Simulation summary

| compound | case | theory | remark | vacuum level difference between the polar faces (positive minus negative) [eV] |
|---|---|---|---|---|
| a free-standing (101) film of 8 cation layers cut from polar orthorhombic (Pca21) HfO2 | polar axis c, with 1 × (OH⁻ added on the positive face and H⁺ added on the negative face) per 36 Å² cell | LDA on r2SCAN+rVV10 geometries | not checked against measurements; sensitive to the arrangement of H | 0.13 |
| free-standing (011) slab of polar orthorhombic (Pca21) ZrO2 with 8 cation layers | polar axis ∥ c, 1 (O → NH)/38 Å² on each face, +/− faces defined by as-cut P | HSE06 on r2SCAN+rVV10 geometries | not checked against measurements; the film left that phase as it relaxed, and what it became depends on the search; sensitive to the arrangement of H | 0.00 |
| free-standing (101) slab of polar orthorhombic (Pca21) Hf0.5Zr0.5O2 with 8 cation layers | bare slab strained biaxially to +3%, with c as the polar axis and Hf planes alternating with Zr planes | r2SCAN on r2SCAN+rVV10 geometries | not checked against measurements; it may have no barrier to the lower form; only metastable | -1.08 |